Simulation summary

According to PBEsol, polar orthorhombic (Pca21) ZrO₂ with Y on 12.5% of the cation sites and Nb on 12.5% of the cation sites (zero external stress, single Zr₂₄Y₄Nb₄O₆₄ SQS cell, concerted ferroelectric switching via tetragonal geometry) (remark: not checked against measurements) has a ΔEsw (switching barrier) of 25.5 meV per formula unit, an energy of the switched state relative to the initial state, with the dopant sites unchanged of -2.0 meV per formula unit and a spontaneous polarization Ps (half the switched charge along c) of 53.2 μC cm⁻².
At the HSE06 on r2SCAN+rVV10 geometries level, Ga-doped polar orthorhombic Hf₀.₅Zr₀.₅O₂ (Pca2₁) with Ga on 6.25% of cation sites and charge-compensating vacancies on 1.56% of O sites (zero external stress, single Hf₁₅Zr₁₅Ga₂O₆₃ SQS cell, concerted ferroelectric switching via tetragonal geometry) (remark: not checked against measurements; the tetragonal structure is distorted) shows a ΔEsw (switching barrier) of 40.8 meV per formula unit.
At the HSE06 on r2SCAN+rVV10 geometries level, wurtzite Al₀.₇₅Sc₀.₂₅N doped with 8.33% Ga on the cation sites (biaxially strained (-2%) (0001) film, single Al₃₂Sc₁₂Ga₄N₄₈ SQS, coherent polarization reversal through the layered hexagonal phase) (remark: not checked against measurements) shows a ΔEsw (switching barrier) of 460.2 meV per formula unit.
At the r2SCAN level, wurtzite Al₀.₇₅Sc₀.₂₅N doped with 2.08% In on the cation sites (stress-free, single Al₃₅Sc₁₂InN₄₈ special quasirandom structure, collective polarization reversal through the hexagonal-BN-like intermediate) (remark: not checked against measurements) shows a ΔEsw (switching barrier) of 138.1 meV per formula unit, an energy of the switched state relative to the initial state, with the dopant sites unchanged of 7.1 meV per formula unit and a spontaneous polarization Ps (half the switched charge along c) of 117.9 μC cm⁻².
According to PBEsol, wurtzite Ga₀.₇₅Sc₀.₂₅N doped with 4.17% In on the cation sites (stress-free, single Ga₃₄Sc₁₂In₂N₄₈ special quasirandom structure, collective polarization reversal through the hexagonal-BN-like intermediate) (remark: not checked against measurements) has a ΔEsw (switching barrier) of 246.9 meV per formula unit, an energy of the switched state relative to the initial state, with the dopant sites unchanged of 3.2 meV per formula unit and a spontaneous polarization Ps (half the switched charge along c) of 120.6 μC cm⁻².
At the HSE06 on r2SCAN+rVV10 geometries level, polar o-Hf₀.₅Zr₀.₅O₂ with 6.25% of the cations replaced by Te (zero stress, one Hf₁₅Zr₁₅Te₂O₆₄ SQS supercell, best unconstrained minimum-energy path found for switching 32 f.u.) (remark: not checked against measurements) shows a ΔEsw (switching barrier) of 59.3 meV per formula unit.
According to LDA, wurtzite AlN doped with 33.3% Gd on the cation sites (biaxially strained (+1%) (0001) film, single Al₃₂Gd₁₆N₄₈ SQS, coherent polarization reversal through the layered hexagonal phase) (remark: not checked against measurements) has a ΔEsw (switching barrier) of 301.3 meV per formula unit and an energy of the switched state relative to the initial state, with the dopant sites unchanged of 1.7 meV per formula unit.
According to PBEsol, wurtzite AlN ((0001) film at +2% biaxial strain, uniform polarization reversal through the layered hexagonal structure) (remark: not checked against measurements) has a ΔEsw (switching barrier) of 250.1 meV per formula unit.
At the r2SCAN level, Ga-doped polar orthorhombic Hf₀.₅Zr₀.₅O₂ (Pca2₁) with Ga on 12.5% of cation sites and charge-compensating vacancies on 3.12% of O sites (zero stress, single Hf₁₄Zr₁₄Ga₄O₆₂ SQS, homogeneous polarization switching via Pbcm, O ions crossing the cation planes) (remark: not checked against measurements; includes an atom's hop to another site) shows a ΔEsw (switching barrier) of 152.9 meV per formula unit, an energy of the switched state relative to the initial state, with the dopant sites unchanged of 17.0 meV per formula unit and a spontaneous polarization Ps (half the switched charge along c) of 77.3 μC cm⁻².
At the PBEsol level, wurtzite Al₀.₆₇Sc₀.₃₃N doped with 16.7% Lu on the cation sites (stress-free, single Al₂₄Sc₁₆Lu₈N₄₈ special quasirandom structure, collective polarization reversal through the hexagonal-BN-like intermediate) (remark: not checked against measurements) shows a ΔEsw (switching barrier) of 36.6 meV per formula unit, an energy of the switched state relative to the initial state, with the dopant sites unchanged of 0.2 meV per formula unit and a spontaneous polarization Ps (half the switched charge along c) of 84.2 μC cm⁻².
According to HSE06 on r2SCAN+rVV10 geometries, Ba-doped polar orthorhombic ZrO₂ (Pca2₁) with Ba on 3.12% of cation sites and charge-compensating vacancies on 1.56% of O sites ((111) film, -2% biaxial strain, Zr₃₁BaO₆₃ SQS cell, homogeneous polarization switching with polar and spacer layers interchanged) (remark: not checked against measurements) has a ΔEsw (switching barrier) of 36.2 meV per formula unit.
According to HSE06 on r2SCAN+rVV10 geometries, wurtzite Al₀.₈₃Sc₀.₁₇N doped with 16.7% Gd on the cation sites (stress-free, single Al₃₂Sc₈Gd₈N₄₈ special quasirandom structure, collective polarization reversal through the hexagonal-BN-like intermediate) (remark: not checked against measurements) has a ΔEsw (switching barrier) of 171.0 meV per formula unit.